Computed values

Crystal, Symmetry, Theory, Result
intermetallic LaAu2Al2, I4/mmm, DFT (r2SCAN), per-atom electron population of the occupied Al(3p) states 2.3; Al 3p-band center vs. EF (occupied states) -3.27 eV
C11H14N2O6S, P21, r2SCAN+rVV10, per-atom electron population of the occupied N(2p) states 4.0; VBM-referenced center of mass of the occupied N 2p partial DOS -5.23 eV; per-atom electron population of the occupied S(3p) states 1.5; VBM-referenced center of mass of the occupied S 3p partial DOS -7.27 eV
BaCa(SeO4)2, R-3, DFT (r2SCAN), per-atom electron population of the occupied Ba(5p) states 6.0; VBM-referenced center of mass of the occupied Ba 5p partial DOS -10.04 eV; per-atom electron population of the occupied Se(4p) states 1.4; VBM-referenced center of mass of the occupied Se 4p partial DOS -4.92 eV; per-atom electron population of the occupied O(2p) states 5.0; VBM-referenced center of mass of the occupied O 2p partial DOS -1.83 eV
WMo3Te2Se2S4, P3m1, r2SCAN+rVV10, per-atom electron population of the occupied W(5d) states 4.9; W 5d-band center vs. EF (occupied states) -4.41 eV; per-atom electron population of the occupied Mo(4d) states 5.3; Mo 4d-band center vs. EF (occupied states) -3.43 eV; per-atom electron population of the occupied Te(5s) states 1.8; Te 5s-band center vs. EF (occupied states) -11.63 eV
Cs2HgTe2 (cesium mercury telluride), I4/mmm, r2SCAN+rVV10, per-atom electron population of the occupied Te(5p) states 5.1; VBM-referenced center of mass of the occupied Te 5p partial DOS -0.94 eV
intermetallic HfRhGa, P-62m, DFT (r2SCAN), per-atom electron population of the occupied Ga(4p) states 2.3; Ga 4p-band center vs. EF (occupied states) -3.03 eV
Ba2ScNpSe6 (barium scandium neptunium selenide), P21/c, r2SCAN+rVV10, per-atom electron population of the occupied Se(4p) states 4.8; VBM-referenced center of mass of the occupied Se 4p partial DOS -1.80 eV
TbB3O6, C2/c, DFT (r2SCAN), per-atom electron population of the occupied Tb(5d) states 1.1; VBM-referenced center of mass of the occupied Tb 5d partial DOS -3.19 eV; per-atom electron population of the occupied B(2p) states 1.1; VBM-referenced center of mass of the occupied B 2p partial DOS -5.48 eV; per-atom electron population of the occupied O(2p) states 4.9; VBM-referenced center of mass of the occupied O 2p partial DOS -3.23 eV
intermetallic Sc3IrZn2, Cmmm, DFT (r2SCAN), per-atom electron population of the occupied Sc(3d) states 2.0; Sc 3d-band center vs. EF (occupied states) -2.08 eV; per-atom electron population of the occupied Ir(5d) states 8.1; Ir 5d-band center vs. EF (occupied states) -3.04 eV; per-atom electron population of the occupied Zn(3d) states 9.9; Zn 3d-band center vs. EF (occupied states) -7.35 eV
intermetallic Pd14CuBi, Amm2, DFT (r2SCAN), per-atom electron population of the occupied Pd(4d) states 9.3; Pd 4d-band center vs. EF (occupied states) -2.47 eV; per-atom electron population of the occupied Cu(3d) states 9.8; Cu 3d-band center vs. EF (occupied states) -2.23 eV; per-atom electron population of the occupied Bi(6s) states 1.7; Bi 6s-band center vs. EF (occupied states) -11.65 eV
ZrFeAs (zirconium iron arsenide), I4/mmm, DFT (r2SCAN), per-atom electron population of the occupied As(4p) states 3.8; As 4p-band center vs. EF (occupied states) -4.73 eV
intermetallic TaMnRuAl, P4mm, DFT (r2SCAN), per-atom electron population of the occupied Ta(5d) states 3.9; Ta 5d-band center vs. EF (occupied states) -2.99 eV; per-atom electron population of the occupied Mn(3d) states 5.8; Mn 3d-band center vs. EF (occupied states) -2.33 eV; per-atom electron population of the occupied Ru(4d) states 7.4; Ru 4d-band center vs. EF (occupied states) -3.04 eV
Sr2AgBiO6 (strontium silver bismuth oxide), P21/c, DFT (r2SCAN), per-atom electron population of the occupied Ag(4d) states 9.1; VBM-referenced center of mass of the occupied Ag 4d partial DOS -3.78 eV; per-atom electron population of the occupied Bi(6s) states 1.0; VBM-referenced center of mass of the occupied Bi 6s partial DOS -8.48 eV; per-atom electron population of the occupied Bi(6p) states 1.1; VBM-referenced center of mass of the occupied Bi 6p partial DOS -3.48 eV
Sc2Co5P3 (scandium cobalt phosphide), Cmc21, DFT (r2SCAN), per-atom electron population of the occupied Sc(3d) states 2.1; Sc 3d-band center vs. EF (occupied states) -2.76 eV; per-atom electron population of the occupied Co(3d) states 7.9; Co 3d-band center vs. EF (occupied states) -2.08 eV; per-atom electron population of the occupied P(3p) states 3.8; P 3p-band center vs. EF (occupied states) -5.14 eV
Au2(Se6)(AsF6)2, P-1, r2SCAN+rVV10, per-atom electron population of the occupied Au(5d) states 9.6; VBM-referenced center of mass of the occupied Au 5d partial DOS -2.56 eV; per-atom electron population of the occupied As(4s) states 0.6; VBM-referenced center of mass of the occupied As 4s partial DOS -11.22 eV; per-atom electron population of the occupied As(4p) states 0.9; VBM-referenced center of mass of the occupied As 4p partial DOS -7.46 eV
CsHo2Ag3Te5 (cesium holmium silver telluride), Cmcm, r2SCAN+rVV10, per-atom electron population of the occupied Cs(5p) states 6.0; VBM-referenced center of mass of the occupied Cs 5p partial DOS -8.82 eV; per-atom electron population of the occupied Ag(4d) states 9.9; VBM-referenced center of mass of the occupied Ag 4d partial DOS -4.38 eV; per-atom electron population of the occupied Ho(5d) states 1.9; per-atom electron population of the occupied Te(5s) states 1.7